According to r²SCAN+rVV10, Ir_4 cluster on monolayer MoS2 (lowest-energy 3D or upright configuration) has a shortest Ir-Ir distance in the cluster of 2.52 Å, a shortest bond length to surface S of 2.21 Å, a Q_Bader of the cluster of 0.37 e, a net spin magnetisation of the cluster by Hirshfeld partitioning of 2.8 Bohr magnetons and a binding energy of the cluster to the surface, relative to the free cluster in the same frozen geometry (positive if bound) of 6.85 eV. According to r²SCAN+rVV10, Ir_5 cluster on monolayer MoTe2 (lowest in energy among the flat-lying isomers) (remark: the flat form isn't level) has a shortest Ir-Ir distance in the cluster of 2.45 Å, a shortest bond length to surface Te of 2.46 Å, a Q_Bader of the cluster of -1.35 e, a net spin magnetisation of the cluster by Hirshfeld partitioning of 2.9 Bohr magnetons and a binding energy of the cluster to the surface, relative to the free cluster in the same frozen geometry (positive if bound) of 7.04 eV.